Calculated properties

Compound & Symmetry & measured & Theory & Result \\
\hline
ZnGa2Ge2O8 & No. 64 & - & HSE & theoretical least direct gap 3.99 eV \\
Bi2WO6 & No. 29 & density 9.5 g/cm³ & r²SCAN & density 9.28 g/cm³; energy above competing phases -44 meV/atom; cohesive energy 5.13 eV/atom \\
VSbO4 & No. 11 & - & r2SCAN+rVV10 & shear modulus 19 GPa; Young's modulus 47 GPa \\
FeNi8 & No. 139 & - & r²SCAN & volume 10.6 Å³/atom \\